compound, case, functional, remark, result
bare Cu(111), "reaction Ru(chd)(CO)3 → Ru(chd)(CO)2* + CO* (Ru(chd)(CO)3 = tricarbonyl(1,3-cyclohexadiene)ruthenium), 0.88 nm² cell", RPBE//r2SCAN+rVV10, "r2SCAN+rVV10 missed its lab check on barriers; a lower, reacted state exists", surface reaction barrier starting from the adsorbed state 0.26 eV
noncrystalline SiO2 with a mixed termination of Me3SiO (2.1 per nm²) and OH (2.1 per nm²), "etch step (*O)3Si(OSi(CH3)3) + HF(g) → (*O)3SiF + Si(CH3)3(OH)(g) (HF replacing OSi(CH3)3), reacting Si initially has O nearest neighbors at 1.59, 1.61, 1.65 and 1.65 Å and loses its bond to the one at 1.59 Å, 1.45 nm² cell", HSE06-D3(BJ)//r2SCAN+rVV10 with a ωB97M-V cluster correction, r2SCAN+rVV10 missed its lab check on barriers; one patch of a glass that a learned potential made; one site of one small amorphous model, E_act (adsorbed reactants → TS) 1.17 eV; barrier height relative to the separated reactants 0.75 eV; reverse barrier from the adsorbed products 1.12 eV
2×2 Ga adatom structure of clean GaN(000-1), "reaction Al(CH3)3(g) → Al(CH3)2* + CH3* (dissociative adsorption; Al(CH3)2 goes to the N rest atom and CH3 to the Ga adatom) at an adatom and the nearest rest atom (bare Ga and bare N), 1.05 nm² slab cell", r2SCAN+rVV10, this method missed its lab check on barriers; a barrierless path may exist, barrier height referenced to the adsorbed state 0.01 eV; transition state energy with respect to the isolated reactants -2.86 eV; reverse barrier 1.02 eV
clean TiN(100) surface, "reaction SiMe2(tBu)(NMe2) → SiMe2(tBu)* + NMe2* (SiMe2(tBu)(NMe2) = (tert-butyl)(dimethylamino)dimethylsilane), lateral cell area: 1.16 nm²", rev-vdW-DF2//r2SCAN+rVV10, r2SCAN+rVV10 missed its lab check on barriers, surface reaction barrier starting from the adsorbed state 1.67 eV; TS energy relative to separated reactants 0.81 eV